{"compound": "gas-phase reaction MoO2Br2 + Si(NH2)4 → MoO(OSi(NH2)3)(NH2)Br2", "system": "second reactant: a molecular model of an amino group; surface modeled: silicon nitride", "method": "transition-state theory with Eckart tunneling on PW6B95-D3(BJ)//ωB97X-D3(BJ) (ωB97X-V for some structures)", "remark": "not checked against measurements; another of the model's groups binds in the highest saddle, which may lie too low; overstated, as the saddle lies below the reactants", "log10(k∞/cm³ molecule⁻¹ s⁻¹) at 100 °C": -14.0, "log10(k∞/cm³ molecule⁻¹ s⁻¹) at 200 °C": -14.5, "log10(k∞/cm³ molecule⁻¹ s⁻¹) at 300 °C": -14.8, "log10(k∞/cm³ molecule⁻¹ s⁻¹) at 400 °C": -15.0}
{"compound": "GeCl4 + Al(C2H5)3 → GeCl3CH2CH3 + Al(C2H5)2Cl (gas-phase ligand exchange)", "method": "transition-state theory with Eckart tunneling on PBE0-D3(BJ)//ωB97X-D3(BJ)", "remark": "not checked against measurements", "log10(k∞/cm³ molecule⁻¹ s⁻¹) at 100 °C": -21.5, "log10(k∞/cm³ molecule⁻¹ s⁻¹) at 200 °C": -20.3, "log10(k∞/cm³ molecule⁻¹ s⁻¹) at 300 °C": -19.4, "log10(k∞/cm³ molecule⁻¹ s⁻¹) at 400 °C": -18.8}
{"compound": "gas-phase reaction MoH2Cp2 + cyclo[OSiH2OSiH2OSiH2OSiH2] → MoH(OSiH2OSiH2OSiH2OSiH3)Cp2", "system": "second reactant: a molecular model of a siloxane ring of four Si; surface modeled: silica", "method": "transition-state theory with Eckart tunneling on ωB97M-V//ωB97X-D3(BJ)", "remark": "not checked against measurements; part of the path wasn't followed, so the barrier may be higher", "log10(k∞/cm³ molecule⁻¹ s⁻¹) at 100 °C": -44.1, "log10(k∞/cm³ molecule⁻¹ s⁻¹) at 200 °C": -38.2, "log10(k∞/cm³ molecule⁻¹ s⁻¹) at 300 °C": -34.3, "log10(k∞/cm³ molecule⁻¹ s⁻¹) at 400 °C": -31.5}
{"compound": "gas-phase abstraction Pt(MeCp)(CH3)3 + NH2 → Pt(MeCp)(CH2)(CH3)2 + NH3", "method": "transition-state theory with Eckart tunneling on r2SCAN-D4//ωB97X-D3(BJ)", "remark": "not checked against measurements", "log10(k∞/cm³ molecule⁻¹ s⁻¹) at 100 °C": -14.1, "log10(k∞/cm³ molecule⁻¹ s⁻¹) at 200 °C": -14.0, "log10(k∞/cm³ molecule⁻¹ s⁻¹) at 300 °C": -13.9, "log10(k∞/cm³ molecule⁻¹ s⁻¹) at 400 °C": -13.8}
{"compound": "In(CH3)3 + SiH2Cl2 → InH(CH3)2 + SiHCl2CH3 (gas-phase ligand exchange)", "method": "transition-state theory with Eckart tunneling on ωB97M-V//ωB97X-D3(BJ)", "remark": "not checked against measurements", "log10(k∞/cm³ molecule⁻¹ s⁻¹) at 100 °C": -27.4, "log10(k∞/cm³ molecule⁻¹ s⁻¹) at 200 °C": -25.0, "log10(k∞/cm³ molecule⁻¹ s⁻¹) at 300 °C": -23.3, "log10(k∞/cm³ molecule⁻¹ s⁻¹) at 400 °C": -22.2}
{"compound": "gas-phase addition of HCl to MoOCl3 to form Mo(OH)Cl4", "method": "transition-state theory with Eckart tunneling on PBE0-D3(BJ)//ωB97X-D3(BJ)", "remark": "not checked against measurements; may be far slower at low pressure", "log10(k∞/cm³ molecule⁻¹ s⁻¹) at 100 °C": -19.3, "log10(k∞/cm³ molecule⁻¹ s⁻¹) at 200 °C": -18.2, "log10(k∞/cm³ molecule⁻¹ s⁻¹) at 300 °C": -17.5, "log10(k∞/cm³ molecule⁻¹ s⁻¹) at 400 °C": -16.9}
{"compound": "IrF6 + Al(C2H5)3 → Ir(C2H5)F5 + Al(C2H5)2F (gas-phase ligand exchange)", "method": "transition-state theory with Eckart tunneling on PW6B95-D3(BJ)//ωB97X-D3(BJ)", "remark": "not checked against measurements; in ωB97M-V at 300 °C it's limited by collisions, so only an upper bound; overstated, as the saddle lies below the reactants; the pair may be trapped as a complex; strong spin-orbit coupling is left out", "log10(k∞/cm³ molecule⁻¹ s⁻¹) at 100 °C": -9.6, "log10(k∞/cm³ molecule⁻¹ s⁻¹) at 200 °C": -9.6, "log10(k∞/cm³ molecule⁻¹ s⁻¹) at 300 °C": -9.5, "log10(k∞/cm³ molecule⁻¹ s⁻¹) at 400 °C": -9.5}
{"compound": "BCl2 + SiH3Cl abstraction channel of the gas-phase BCl3 + SiH3 reaction", "method": "transition-state theory with Eckart tunneling on CCSD(T)//ωB97X-D3(BJ)", "remark": "this method's rates of abstraction were about tenfold off measurements", "log10(k∞/cm³ molecule⁻¹ s⁻¹) at 100 °C": -21.1, "log10(k∞/cm³ molecule⁻¹ s⁻¹) at 200 °C": -19.4, "log10(k∞/cm³ molecule⁻¹ s⁻¹) at 300 °C": -18.3, "log10(k∞/cm³ molecule⁻¹ s⁻¹) at 400 °C": -17.4}
{"compound": "the gas-phase abstraction SiF4 + SiH3 → SiF3 + SiH3F", "method": "transition-state theory with Eckart tunneling on ωB97M-V//ωB97X-D3(BJ)", "log10(k∞/cm³ molecule⁻¹ s⁻¹) at 100 °C": -29.0, "log10(k∞/cm³ molecule⁻¹ s⁻¹) at 200 °C": -25.5, "log10(k∞/cm³ molecule⁻¹ s⁻¹) at 300 °C": -23.2, "log10(k∞/cm³ molecule⁻¹ s⁻¹) at 400 °C": -21.5}
{"compound": "the gas-phase silylation Ni(CH2CHCH2)Cp + SiH4 → Ni(SiH3)Cp + CH3CHCH2", "method": "transition-state theory with Eckart tunneling on ωB97M-V//ωB97X-D3(BJ)", "remark": "not checked against measurements; part of the path wasn't followed, so the barrier may be higher; needs a change of spin, so may be far slower", "log10 of the high-pressure rate constant k∞ (cm³ molecule⁻¹ s⁻¹) on the singlet potential energy surface at T = 100 °C": -24.4, "log10 of the high-pressure rate constant k∞ (cm³ molecule⁻¹ s⁻¹) on the singlet potential energy surface at T = 200 °C": -22.0, "log10 of the high-pressure rate constant k∞ (cm³ molecule⁻¹ s⁻¹) on the singlet potential energy surface at T = 300 °C": -20.3, "log10 of the high-pressure rate constant k∞ (cm³ molecule⁻¹ s⁻¹) on the singlet potential energy surface at T = 400 °C": -19.1}
{"compound": "gas-phase protolysis Ru(EtCp)(dmpd) + HI → Ru(EtCp)I + Hdmpd", "system": "Hdmpd: 2,4-dimethyl-1,3-pentadiene, dmpd: 2,4-dimethylpentadienyl", "method": "transition-state theory with Eckart tunneling on PW6B95-D3(BJ)//ωB97X-D3(BJ)", "remark": "the same calculation in ωB97M-V missed its lab check on rates; a far lower saddle may exist", "log10(k∞/cm³ molecule⁻¹ s⁻¹) at 100 °C": -15.8, "log10(k∞/cm³ molecule⁻¹ s⁻¹) at 200 °C": -14.8, "log10(k∞/cm³ molecule⁻¹ s⁻¹) at 300 °C": -14.7, "log10(k∞/cm³ molecule⁻¹ s⁻¹) at 400 °C": -14.6}
{"compound": "In(CH3)3 + SiH2Cl2 → In(CH3)2Cl + SiH2ClCH3 (gas-phase ligand exchange)", "method": "transition-state theory with Eckart tunneling on PW6B95-D3(BJ)//ωB97X-D3(BJ)", "remark": "not checked against measurements", "log10(k∞/cm³ molecule⁻¹ s⁻¹) at 100 °C": -25.4, "log10(k∞/cm³ molecule⁻¹ s⁻¹) at 200 °C": -23.3, "log10(k∞/cm³ molecule⁻¹ s⁻¹) at 300 °C": -21.9, "log10(k∞/cm³ molecule⁻¹ s⁻¹) at 400 °C": -20.9}